{"compound": "HfTa3Rh4", "space_group": "Cm", "system": "+1.6% biaxial strain in the (001) plane, other dimensions held", "method": "DFT-HSE06", "theoretical E_gap [eV]": 0.00}